{"compound": "InGaN2(100) (Pmc2_1) [wurtzite (11-20)] covered by Al(100) (Fm-3m)", "method": "r2SCAN+rVV10 with HSE06 band edges", "remark": "this method failed a lab check: a barrier's change between two metals on one substrate", "n-type Schottky barrier height [eV]": -0.303, "p-type Schottky barrier height [eV]": 1.90}
{"compound": "Pmmn Ag3Sn(100) on Pbcm CaNb2O4(010)", "method": "r2SCAN+rVV10 with HSE06 band edges", "remark": "this method failed a lab check: a barrier's change between two metals on one substrate", "n-type Schottky barrier height [eV]": 2.04, "p-type Schottky barrier height [eV]": 0.0493}
{"compound": "Cu3Au(111) on TaC(001) (rock salt structure)", "method": "r2SCAN+rVV10", "W_sep [J/m2]": 2.17, "adhesion work (no more than twice the surface energy of the metal) [J/m2]": 2.17, "θc [°]": 70.4, "vertical distance across the interface [Å]": 2.31}
{"compound": "ZnTe(110) (F-43m)/NbRuSb(110) (F-43m), lattice match 2", "method": "r2SCAN+rVV10 with HSE06 band edges", "valence-band edge of ZnTe above that of NbRuSb [eV]": -0.426, "conduction-band edge of ZnTe above that of NbRuSb [eV]": 0.614}
{"compound": "film of Pd(100) (Fm-3m) on BiGaO3(100) (Pcca), lattice match 3", "method": "r2SCAN+rVV10", "remark": "this method failed a lab check: work of separation", "W_sep [J/m2]": 1.46}
{"compound": "film of Ta(100) (Im-3m) on LaAlO3(100) (Pm-3m), lattice match 2", "method": "r2SCAN+rVV10", "shortest nearest-neighbor distance across the interface [Å]": 2.13, "interfacial dipole shift [eV]": 1.80}
{"compound": "interface of Si0.6875Ge0.21875Sn0.09375 with Si1−xGex (x = 0.5) on a (001) Ge substrate", "method": "HSE06 with spin–orbit coupling", "conduction-band edge of Si0.5Ge0.5 above that of Si0.6875Ge0.21875Sn0.09375 [eV]": 0.0319, "valence-band edge of Si0.6875Ge0.21875Sn0.09375 above that of Si0.5Ge0.5 [eV]": -0.0630, "calculated Eg(Si0.6875Ge0.21875Sn0.09375) [eV]": 0.699, "calculated Eg(Si0.5Ge0.5) [eV]": 0.668}
{"compound": "film of HfB12(110) (Fm-3m) on ScTaO4(110) (P2/c)", "method": "r2SCAN+rVV10", "shortest nearest-neighbor distance across the interface [Å]": 1.44, "interfacial dipole shift [eV]": 1.28}
{"compound": "BaTiF6(10-10) (R-3m)/Ga2O3(01-12) (R-3c), lattice match 2", "method": "r2SCAN+rVV10 with HSE06 band edges", "valence-band edge of BaTiF6 above that of Ga2O3 [eV]": -2.50, "conduction-band edge of BaTiF6 above that of Ga2O3 [eV]": -0.500}
{"compound": "PtSTe on WTeS", "method": "r2SCAN+rVV10 with HSE06 band edges", "conduction-band edge of PtSTe above that of WTeS [eV]": 0.523}
{"compound": "Y2O3(110) (Ia-3)/RbIO3(11-20) (R3m)", "method": "r2SCAN+rVV10 with HSE06 band edges", "valence-band edge of Y2O3 above that of RbIO3 [eV]": -0.293, "conduction-band edge of Y2O3 above that of RbIO3 [eV]": 1.80}
{"compound": "Fm-3m RbBr(100) on P3221 CaIr2P2(10-10)", "method": "r2SCAN+rVV10 with HSE06 band edges", "valence-band edge of RbBr above that of CaIr2P2 [eV]": -3.83, "conduction-band edge of RbBr above that of CaIr2P2 [eV]": 0.863}